Simulation summary

Q: What does HSE06 give for KAuO (I4/mmm)?
A: The theoretical band gap Eg is 2.76 eV.

Task: estimate the r2SCAN result for the Os-In-Ga compound OsInGa2 (No. 31).
Answer: volume 19.5 Å^3/atom